Calculated properties

crystal & space group & system & method & remark & result \\
\hline
H_i near the a-ZrO$_{2}$/a-Al$_{2}$O$_{3}$ interface & - & 4.2 Å into the amorphous ZrO2 from interface 2, bonded to 1 O at charge +1, bonded to 2 Zr at charge -2, Fermi level at the VBM of amorphous ZrO2, against H2 molecules & HSE06 & one site in one model; the H stays a proton, with its electrons on the stack's own atoms; not checked against measurements & ΔE$_{f}$, charge state 0 1.60 eV \\
Al substituting for Cu at the Σ5 (310)[001] symmetric tilt grain boundary in fcc Cu & - & one Al atom per 0.20 nm² of boundary, pulled along its normal at 0 K with the lateral lattice held, 40-site bicrystal 3.6 Å across at its narrowest with boundaries 12 Å apart, strain counted from the clean bicrystal's length, tension positive & PBEsol & - & normal stress under 18% tensile strain 19.3 GPa; normal stress under 21% tensile strain 20.2 GPa \\
O vacancy with added H near the interface of HfO$_{2}$/SiO$_{2}$ on Si(001) (model 2) & - & 0.8 Å into the amorphous SiO2 from interface 1, the upper (001) face of Si against SiO2 & r²SCAN & one site in one model; a metastable level in HSE06; the passivant doesn't stay bonded at the defect; includes a wider rearrangement of the stack; the same calculation in HSE06 missed its lab check & thermodynamic charge-state transition energy (+1/0) from the top of the silicon valence band 0.51 eV \\
AlOs & Pm-3m & manganese diffusing by the vacancy mechanism, on Os's site, paired with a vacancy of Os & RPBE on r2SCAN geometries & not checked against measurements; an upper bound; activation energies built on it missed their lab check & E$_{m}$ (3D) 2.78 eV; highest saddle-point energy for solute jumps, relative to the most stable solute–vacancy pair 2.11 eV \\
zinc blende GaN co-doped with 2.08% Li and 4.17% Ti on the cation sites & - & stress-free, one quasi-random Ga45Ti2LiN48 cell & r2SCAN+rVV10 & - & effective coordination number around Ga 4.0; average length of bonds to Ga 1.944 angstrom; effective coordination number around Li 4.0; average length of bonds to Li 2.018 angstrom; effective coordination number around Ti 4.0; average length of bonds to Ti 1.923 angstrom \\
the aqueous conversion of [Pd(C2H4NO2)2] (square planar, singlet, ligand bound by 2 amine N and 2 carboxyl O) to [Pd(C2H4NO2)2(H2O)] (square planar, singlet, ligand bound by 2 amine N and 1 carboxyl O) & - & balanced by liquid water; ligand, in any protonation state: glycinate & LC-ωPBE-D3(BJ)/SMD//B3LYP-D4 with no outer waters & not checked against measurements & standard Gibbs energy change (ΔG°, 25 °C) 37.3 kJ mol⁻¹ \\
diamond-cubic Ge & Fd-3m & $\mathrm{Au_{Ge}}$ defect, at the measured lattice, charge -2, spin 1/2, about Cs symmetry, nucleus: Ge with 3 Ge at 2.43 to 2.46 Å and 1 Au at 2.45 Å, with the most spin & r2SCAN on HSE06 geometries & sensitive to the k-mesh & integrated spin magnetization in the atom's Voronoi volume 0.184 electrons \\
cubic Y$_{2}$O$_{3}$ & Ia-3 & $\mathrm{Zr_{Y}}$–$\mathrm{F_{O}}$ complex, charge +1, spin 1/2, on the Y site with 6 O at a mean 2.28 Å, about C1 symmetry, nucleus: F with 3 Y at 2.29 to 2.42 Å, part of the defect, 2.81 Å from the atom with the most spin & r2SCAN on HSE06 geometries & - & integrated spin magnetization in the atom's Voronoi volume 0.021 electrons \\
wurtzite AlN & - & $\mathrm{Hf_{Al}}$–$\mathrm{Ge_{Al}}$ complex, charge -1, spin 1/2, about Cs symmetry, nucleus: N with 3 Al at 1.88 to 1.90 Å and 1 Ge at 2.00 Å, 4.11 Å from the atom with the most spin, mean of 2 alike & HSE06 & - & ¹⁴N A-tensor eigenvalue of smallest magnitude 14.1 MHz; nitrogen-14 hyperfine interaction tensor eigenvalue with the middle absolute value 14.3 MHz; A(¹⁴N) principal value (largest in magnitude) 18.4 MHz; core-polarization correction to the ¹⁴N Fermi-contact hyperfine coupling -0.99 MHz \\
H$_{2}$O$_{2}$ + Ga(OH)$_{2}$(OGaCl$_{2}$(H$_{2}$O))(H$_{2}$O) → GaCl$_{2}$(OOH)(H$_{2}$O) + Ga(OH)$_{3}$(H$_{2}$O) in aqueous solution & - & undissociated molecules at 1 mol/L in pure water, no explicit solvent & DLPNO-CCSD(T)/CBS//B3LYP-D4 plus ωB97M-V/SMD solvation & checked against only a few measurements & reaction Gibbs energy Δ$_{r}$G at 25 °C 48.3 kJ mol⁻¹ \\
initially bare CoSi2(111), ending in a Si-Co-Si trilayer, after adsorbing 0.9 Br per nm² & - & reaction Br(g) → Br(surface), 1.10 nm² cell & RPBE//r2SCAN+rVV10 & not checked against measurements & avg. reaction energy, zero to current coverage -2.34 eV \\
CHC(O)CCHCO adsorbed on the Ir(100) surface & - & - & rev-vdW-DF2 & - & shortest C-Ir distance (adsorbate C, surface Ir) 2.03 angstrom; C–H bond length in the adsorbate 1.10 angstrom; longest C-C bond length in the adsorbate 1.51 angstrom; C–O bond length in the adsorbate 1.22 angstrom \\
the reaction Ru(Me-amd)2* + H* → Ru(Me-amd)* + HMe-amd* on Al/Ru-terminated RuAl(110) & - & HMe-amd: N,N'-dimethylacetamidine, Me-amd: N,N'-dimethylacetamidinate & harmonic transition-state theory on RPBE//rev-vdW-DF2 & the saddle is only one stage's, and another may be higher; the barrier may be far too high, as the path may not begin at the reactant's lowest pose; DFT didn't follow the whole path & log10 of the forward reaction rate per site in s⁻¹ at unit coverages and 200 °C -12.7; log10 of the forward reaction rate per site in s⁻¹ at unit coverages and 300 °C -8.1; log10 of the forward reaction rate per site in s⁻¹ at unit coverages and 400 °C -4.9; log10 k$_{b}$ (s⁻¹ per site, unit coverages) at 300 °C -8.7 \\
TiSi2 & Fddd & randomly placed Ru atoms on Ti sites, 6.2 per 100 lattice sites, or 19% of the Ti sites, atoms at rest, averaged over directions & PBEsol + Kubo-Greenwood & - & residual resistivity ρ$_{0}$ 194 μΩ-cm; residual electrical resistivity normalized by defect concentration 31 μΩ cm per % of sites \\
monoclinic ZrO$_{2}$ & - & $\mathrm{F_{i}}$–$\mathrm{Nb_{Zr}}$ complex, charge -2, spin 1, about C1 symmetry, nucleus: Nb with 7 O at 2.07 to 2.35 Å, part of the defect and with the most spin & r2SCAN on HSE06 geometries & transition-metal guests' couplings missed their lab check; much of the isotropic part may be the PAW potential's error; the PAW potential put a test molecule's isotropic part far off; the orbital term is left out, and may be large; in a test radical the isotropic part was over 25% off the all-electron value & ⁹³Nb isotropic hyperfine coupling constant -225 MHz \\
amorphous In-Ga-O with In:Ga = 3:1 & - & In atom (bonded to 5 O; to 6 O without the defect; 2.26 Å from the defect) at an O vacancy (charge 0; the missing O was bonded to 3 In; nearest metals In at 1.6 Å, In at 1.8 Å, In at 2.3 Å, Ga at 3.6 Å and In at 3.8 Å) & HSE06 on r2SCAN geometries & such values missed their lab check, which had only other elements; a learned potential made the glass & ¹¹⁵In quadrupole coupling C_Q (eQV_zz/h) 210 MHz \\
m-HfO$_{2}$ & - & $\mathrm{H_{i}}$–$\mathrm{Nb_{Hf}}$ complex, charge +1, spin 1/2, about C1 symmetry, nucleus: O with 1 Nb at 2.09 Å and 3 Hf at 2.15 to 2.25 Å, 2.09 Å from the atom with the most spin & PBEsol on HSE06 geometries & - & isotropic ¹⁷O HFCC 0.91 MHz; anisotropic ¹⁷O hyperfine coupling constant b (A∥ = a + 2b) -6.77 MHz; quadrupolar coupling constant χ of oxygen-17 -1.29 MHz; integrated spin magnetization in the atom's Voronoi volume 0.055 electrons \\
cubic In$_{2}$O$_{3}$ & - & $\mathrm{Zn_{In}}$–$\mathrm{N_{O}}$ complex, charge +1, spin 1/2, on the In site with 6 O at a mean 2.19 Å, about C1 symmetry, nucleus: In with 5 O at 2.09 to 2.19 Å, 3.44 Å from the atom with the most spin & HSE06 & the isotropic part lacks core polarization & ¹¹⁵In HFC tensor principal value closest to zero -6.42 MHz; A(¹¹⁵In) principal value (second largest in magnitude) -10.6 MHz; largest-magnitude principal value of the ¹¹⁵In hyperfine tensor -11.4 MHz \\
3C-GaP & - & $\mathrm{H_{i}}$–$\mathrm{N_{P}}$ complex, charge 0, spin 1/2, about C3v symmetry, nucleus: P with 4 Ga at 2.33 to 2.36 Å, 2.33 Å from the atom with the most spin, mean of 3 alike & PBEsol on HSE06 geometries & the isotropic part lacks core polarization; in a test radical the isotropic part was over 25% off the all-electron value & ³¹P isotropic hyperfine interaction a$_{iso}$ 43.9 MHz; ³¹P anisotropic hyperfine coupling constant b (A∥ = a + 2b) 12.2 MHz \\
rhombohedral perovskite AlLaO$_{3}$ & - & $\mathrm{N_{O}}$–$\mathrm{Mg_{Al}}$ complex, charge +2, atom: N with 2 O at 1.46 to 1.51 Å, 1 Al at 1.84 Å and 2 La at 2.42 to 2.66 Å, part of the defect & r2SCAN ΔSCF & such values missed their lab check & N 1s core-level binding energy shift relative to substitutional N on the O site in charge state -1 6.75 eV; N 1s BE shift due to initial-state effects, relative to the N-on-O defect at q = -1 6.08 eV; N 1s XPS shift due to final-state effects (referenced to nitrogen substituting for oxygen in the -1 charge state) 0.67 eV \\
β-Ga$_{2}$O$_{3}$ & - & $\mathrm{Zn_{Ga}}$–$\mathrm{Cl_{O}}$ complex, charge +1, spin 1/2, on the Ga site with 4 O at a mean 1.84 Å and the O site with 3 Ga at a mean 1.91 Å, about C1 symmetry, nucleus: Ga with 4 O at 1.81 to 1.89 Å, 3.26 Å from the atom with the most spin & DD-PBE0 on HSE06 geometries & the sign means little, as η is near 1 & e²qQ/h for ⁶⁹Ga -26.0 MHz \\
wurtzite GaN & P6$_{3}$mc & $\mathrm{V_{Ga}}$–$\mathrm{S_{N}}$ complex, net spin 1 μB at charge -1 and 0 μB at charge -2 & HSE06 & such energies were too low in their lab check & vertical luminescence energy for conduction-band electron capture, initial defect charge -1 0.69 eV; vertical optical ionization energy, electron to the conduction band, initial charge state -2 1.91 eV; vertical emission energy for radiative hole capture at charge state -2 1.31 eV; vertical photoionization energy for hole emission from charge state -1 2.52 eV \\
sinoite (Si$_{2}$N$_{2}$O) & - & $\mathrm{Mn_{Si}}$ defect, net spin 3 μB at charge 0 and 4 μB at charge -1 & DD-r2SCAN & such values missed their lab check & relaxation energy in charge state 0, from the equilibrium geometry of charge state -1 0.94 eV; dimensionless Huang–Rhys coupling constant S for the defect relaxing in charge state 0 from its charge -1 geometry 15; effective harmonic phonon energy of the q = 0 potential energy curve in the 0/-1 configuration coordinate diagram 54 meV; relaxation energy in charge state -1, from the equilibrium geometry of charge state 0 1.06 eV; dimensionless Huang–Rhys coupling constant S for the defect relaxing in charge state -1 from its charge 0 geometry 17; effective harmonic phonon energy of the q = -1 potential energy curve in the 0/-1 configuration coordinate diagram 54 meV \\
clean α-Al$_{2}$O$_{3}$(0001) slab & - & C atom (bonded to 3 H and N; one of 6 alike) of intact adsorbed Al(NMe2)3, coverage 0.73 per nm² & r2SCAN ΔSCF on r2SCAN+rVV10 geometries & its lab check passed, but had no case like this; partly dissociated, with a bond stretched by over 18% & C 1s binding energy (referenced to the vacuum level of the adsorbate-free surface, calibrated to one measured line) 290.59 eV \\